DFT results

When a single adatom of Co on the Ir(111) substrate capped with one pseudomorphic Pt layer is calculated with r²SCAN+rVV10 (remark: the added element's arrangement is assumed), the adatom–Pt bond length (shortest) at the lowest-barrier diffusion transition state is 2.41 angstrom, the transition-state height above the clean surface's topmost atom, for the lowest-barrier hop is 1.95 angstrom, the Bader charge at the transition state for the most favourable hop is 0.58 e and the abs(ms) of the adatom from Hirshfeld partitioning, saddle point of the lowest-barrier hop is 2.41 μ_B.
When a Cl atom (in Cl3HOV; bonded to V; accepting 2 H bonds from O) of the adsorbed product of the step O-H* + VOCl3 → O-VCl3(OH)* on (101)-oriented α-cristobalite SiO₂ with a single-silanol surface concentration of 4.9 × 10¹⁴ cm⁻² (coverage 0.61 per nm²) is calculated with PBEsol ΔSCF on r²SCAN+rVV10 geometries (remark: its lab check passed, but had no case like this; the product may have lower forms), the Cl 2p3/2 binding energy (referenced to the vacuum level of the adsorbate-free surface, calibrated to one measured line) is 203.89 eV.
When the etch step (*N)2TiF2 + HF(g) + H2O(g) → (*N)TiF3 + *NH + H2O(g) (HF breaking the Ti-N back bond, with H2O as the proton's relay; once the site has reacted with 1 HF; Ti in place of the reacting Si atom; the site also has a dative bond to *NH2) on β-Si₃N₄(0001) with a NH₂ coverage of 6.0 nm⁻² and a NH coverage of 6.0 nm⁻² (1.50 nm² cell) is calculated with HSE06-D3(BJ)//r²SCAN+rVV10 (remark: not checked against measurements; a better way to the gas may need less), the reaction energy of the product desorption step is 0.50 eV.
We ran RPBE on a 6-atom Zn cluster on bare θ-TaN(0001), ending in Ta (lowest form found, unreacted with the surface) (remark: the same calculation in r2SCAN+rVV10 missed its lab check; a larger cell may hold a lower, longer shape) and found that its energy per atom to break the cluster up completely into isolated adatoms on the surface is -0.04 eV, its energy cost of splitting off one atom as an isolated adatom is 0.00 eV, its E_form per atom (vs. bulk metal) is -0.61 eV, its average energy per atom needed to remove all atoms of the cluster from the surface to vacuum as free atoms is 1.36 eV, its fragmentation energy into adsorbed clusters of 4 and 2 atoms is 0.04 eV and its fragmentation energy into adsorbed clusters of 3 and 3 atoms is 0.01 eV.
When Si on Y's site next to a vacancy of O in cubic Y2O3 [Ia-3] (charge +2, spin 1/2, on the Y site with 6 O at a mean 2.28 Å, about C1 symmetry, nucleus: O with 1 Si at 1.68 Å and 3 Y at 2.51 to 2.80 Å, 4.21 Å from the atom with the most spin) is calculated with DFT-HSE06, the ¹⁷O A_iso is -11.5 MHz, the anisotropic part b of the ¹⁷O hyperfine interaction (A∥ = a_iso + 2b) is -1.72 MHz, the e²qQ/h for ¹⁷O is -4.11 MHz, the asymmetry parameter of the electric-field-gradient (EFG) tensor is 0.45, the atomic spin population (Voronoi partitioning) is 0.030 electrons and the spin-up minus spin-down s occupation in the atom's PAW sphere is 0.001 electrons.
When an In atom (bonded to 6 O; to 5 O without the defect; 3.30 Å from the defect) at an O vacancy holding one H (charge -1; as H on metal; the missing O was bonded to 1 Ga and 3 Zn; nearest metals Ga at 1.8 Å, Zn at 2.0 Å, Zn at 2.0 Å, Zn at 2.6 Å and In at 3.3 Å) in amorphous In-Ga-Zn oxide (In:Ga:Zn = 1:3:6) is calculated with DFT-r2SCAN (remark: such values missed their lab check, which had only other elements; a learned potential made the glass; it may ionize in a larger cell; metals trap two of the electrons, and in HSE06 such forms are almost never as stable as charge +1), the ¹¹⁵In quadrupolar coupling constant C_Q is -83 MHz and the EFG tensor asymmetry is 0.14.
When the decomposition of the PH adsorbate to H and P adatoms on mixed Al/Ru-terminated RuAl(110) is calculated with rev-vdW-DF2 (remark: not checked against measurements), the energy of reaction with all species adsorbed separately is -0.91 eV.
We ran DFT (LDA) on a parallel heterobilayer of MgCl₂ on PtS₂ with AbC BcA stacking (sites lettered from the bottom, anions in capitals, strained to a common lattice) (remark: not checked against measurements) and found that its energy of the valence band top measured from the vacuum level above is -6.346 eV and its vacuum-aligned CBM (top-side vacuum reference) is -4.618 eV.
When an interstitial B atom beneath the Nb(110) surface (1.6 B atoms/nm², most stable site 2.15 to 4.3 Å deep) is calculated with rev-vdW-DF2, the maximal displacement magnitude among host atoms is 0.57 angstrom and the host-lattice strain energy is 1.27 eV.
We ran r²SCAN on HSE06 geometries on Ag on Zn's site next to Li on Zn's site in wurtzite ZnO [P63mc] (charge -1, spin 1/2, about Cs symmetry, nucleus: O with 1 Li at 1.92 Å and 3 Zn at 1.93 Å, 4.6 Å from the atom with the most spin) and found that its e²qQ/h for ¹⁷O is 3.11 MHz and its atomic spin population (Voronoi partitioning) is 0.012 electrons.
When a Ga atom (neighbours O at 1.81, 1.84 and 1.92 Å; H at 1.63 Å; nearest metal Zn at 2.95 Å; 1.63 Å from the defect) at an O vacancy with one H 4.1 Å away (charge +1; as H on metal; the missing O was bonded to 2 Ga and 1 Zn; the metals nearest to the vacant site are Zn at 2.0 Å, Ga at 2.5 Å, Ga at 3.3 Å, In at 3.6 Å and In at 3.7 Å) in a-InGaZnO₄ (low density, 4.75 g/cc) is calculated with LAK on r²SCAN geometries (remark: such values missed their lab check; a learned potential made the glass; includes a lasting rearrangement of the glass), the ⁷¹Ga C_Q is -19.5 MHz and the EFG tensor asymmetry is 0.82.
When Pd_Ga in CuAu-I Ga₀.₅Al₀.₅As (an ordered alloy) is calculated with DFT-r2SCAN, the net atomic charge of Pd from Bader analysis, defect charge state -2 is -0.18 e.
When CO₂ adsorbate on the (110) face of fluorinated rutile SnO₂, 4.7 terminal F/nm² and 4.7 bridging F/nm² (coverage 0.78 per nm², intact) is calculated with r²SCAN+rVV10, the shortest adsorbate-surface O(ads)···Sn(surf) contact (non-bonded) is 3.42 angstrom and the largest C-O bond length change, adsorbed minus free molecule is 0.004 angstrom.
When the etch step (*C)2(*CH)CH + CH3(g) → (*C)2(*CH)C• + CH4(g) (CH3• taking H) on diamond(100)-(2×1), with one H on each dimer atom (1.01 nm² cell) is calculated with r²SCAN+rVV10 (remark: charges from the smooth valence density), the Bader charge on the reacting H in the TS is 0.14 e.
We ran HSE06 on r²SCAN+rVV10 geometries on GaN, layered hexagonal, buckling suppressed by constraint, cation-site dopants Ca (16.7%) and Ti (16.7%) (clamped to the wurtzite phase's (0001) plane at +2% biaxial strain, one quasi-random Ga32Ca8Ti8N48 cell) (remark: not checked against measurements) and found that its anion-aligned VBM shift from the wurtzite film is 0.25 eV and its CBM relative to the wurtzite film's CBM (anion-aligned) is -0.32 eV.
We ran DFT-HSE06 on B on Si's site in 4H-SiC [P63mc] (on the 2b site with 4 C neighbours at a mean 1.89 Å) (remark: not checked against measurements) and found that its emission linewidth at 300 K for electron capture by the 0 charge state is 0.64 eV.
We ran r²SCAN+rVV10 on an unsupported (001) nanosheet comprising 6 cationic layers of orthorhombic Pca21-Hf₀.₅Zr₀.₅O₂ (polar axis c, Hf and Zr in alternate planes, 1×2 cell, with 2 × (OH⁻ added on the positive face and H⁺ added on the negative face), doped with 1 N for O and 1 F for O per 53 Å² cell, dopants in the outermost cation layer at the polarization's positive face) (remark: this method missed its lab check; includes a lasting rearrangement of the host) and found that its segregation energy relative to the middle of the film (negative if favorable) is -1.644 eV per N.
When an O atom (bonded to 3 In; 2.84 Å from the defect) at an O vacancy (charge 0; the missing O was bonded to 1 In and 3 Zn; nearest metals In at 1.7 Å, Zn at 1.8 Å, Zn at 2.1 Å, Zn at 2.5 Å and In at 3.3 Å) in a-In-Zn-O (cation ratio In:Zn = 1:3) is calculated with DFT-r2SCAN (remark: such values missed their lab check; a learned potential made the glass; it may ionize in a larger cell), the C_Q (e²qQ/h) of ¹⁷O is 4.35 MHz and the EFG tensor asymmetry is 0.33.
We ran rev-vdW-DF2 on H substituting for one Si atom at a depth of 5.6 Å in Si-terminated ZrSi₂(021) (axes c < a < b, H sits at the side of the vacancy, whose formation is included) (remark: this method missed its lab check on pure metals) and found that its energy to substitute H for Si, with H from ½ H₂(g) and Si returned to Si(s) is 1.59 eV.
We ran HSE06 on r²SCAN geometries on a Ga atom (bonded to 5 O at 1.87 to 2.04 Å) in amorphous Ga-Zn oxide (Ga:Zn = 1:2) (defect-free, quenched sample 4) (remark: such values missed their lab check; a learned potential made the glass) and found that its ⁷¹Ga C_Q is -7.9 MHz.
When an ordered monolayer of the aminosilane C10H12F5NSi (O-H* + R-SiMe2(NMe2) → O-SiMe2R* + HNMe2, R = pentafluorophenyl) on OH-terminated α-Al₂O₃(0001) with a bridging OH density of 15.3 nm⁻² is calculated with optB88-vdW on rev-vdW-DF2 geometries (remark: not checked against measurements; a small difference, which magnifies errors; at one density or more, includes a rearrangement of the surface), the differential reaction energy per molecule from 2.56 to 3.41 molecules/nm² (negative = favorable) is 4.8 eV.
We ran r²SCAN on HSE06 geometries on C on O's site next to Si on Zr's site in monoclinic ZrO2 [P21/c] (charge +3, spin 1/2, on the O site with 3 Zr at a mean 2.09 Å, about C1 symmetry, nucleus: O with 1 Si at 1.74 Å and 3 Zr at 2.21 to 2.46 Å, 2.63 Å from the atom with the most spin) and found that its e²qQ/h for ¹⁷O is -2.57 MHz and its atomic spin population (Voronoi partitioning) is 0.018 electrons.
We ran rev-vdW-DF2 on solid In(iPr-guan)2Cl (molecular crystal, space group P21/c, 4 formula units per primitive cell, hypothetical packing copied from the Al analogue) (remark: this method missed its lab check on differences between like compounds; this functional's sublimation energies depend on the pseudopotentials) and found that its static sublimation energy without vibrational contributions is 138.8 kJ mol⁻¹, its sublimation enthalpy at 298 K from the static energy with a −2RT correction is 133.9 kJ mol⁻¹, its cohesive energy of the crystal relative to unrelaxed molecules is 149.2 kJ mol⁻¹ and its ΔE_relax (isolated molecule, crystal geometry → optimized geometry) is -10.4 kJ mol⁻¹.
We ran PBE0-D3(BJ)/SMD//B3LYP-D4 with 12 explicit outer waters on the single-electron reduction [WO₂Cl₂(H₂O)₂] → [WOCl₂(OH)₂(H₂O)]⁻ in aqueous solution (remark: the method's mean absolute error on like measurements is 0.19 V) and found that its standard electrode potential relative to the standard hydrogen electrode (SHE) is -0.05 V.